MnNb4O12 (P1, no. 1) was studied in r2SCAN+U, where its max. phonon frequency equals 971 cm^-1, its maximum ω_LO(Γ) equals 966 cm^-1, its phonon band center equals 388 cm^-1, its θ_D (from mean phonon frequency) equals 745 K, its largest gap in the phonon spectrum equals 17 cm^-1 and its vibrational energy at 0 K equals 72.2 meV per atom.

Ca4GeN4 (P21/c, no. 14) was studied in r²SCAN, where its pressure coefficient dω/dp of the highest optical phonon equals 7.5 cm-1/GPa, its Grüneisen parameter of the highest-frequency mode equals 0.99, its γ_min for phonon modes with ω ≥ 50 cm-1 equals 0.6 and its bulk modulus of elasticity equals 90 GPa.

Holes in Li2O (P42/mnm, no. 136) was studied in HSE06 + spin-orbit coupling, where its (PF/τ)_max (300 K) equals 8.3 ×10¹⁰ W/(m K² s), its (PF/τ)_max (600 K) equals 22 ×10¹⁰ W/(m K² s) and its (PF/τ)_max (900 K) equals 37 ×10¹⁰ W/(m K² s).

Within r²SCAN, GaAlO2 (R-3m, no. 166) (600 K) (remark: These force constants put the top of the spectrum at 736 cm⁻¹, where frozen waves give 822, so the fit is doubtful) is found to have a lattice contribution to the thermal conductivity along a within one grain of size 100 nm of 16 W/m·K, a lattice thermal conductivity κ_L of an individual 100 nm crystallite along the b axis of 16 W/m·K and an intragrain lattice thermal conductivity along c for a grain size of 100 nm of 4.0 W/m·K.